Within HSE06 ΔSCF on r²SCAN+rVV10 geometries, a surface Al atom (bonded to 5 O, and to F of the adsorbate; 2.0 Å below the adsorbate-free surface's top heavy atom) beside intact adsorbed TaF5 on amorphous Al2O3 with 7.2 OH per nm² (coverage 0.90 per nm²) (remark: its lab check passed, but had no case like this; one small patch, and a learned potential made the glass; the surface is metastable, as it has a lower form; its calibration, in a metal, may not carry over; a bond of the surface opens) is found to have a core-level Al 2p3/2 binding energy (from the vacuum level of the adsorbate-free surface, calibrated to one measured line) of 79.68 eV.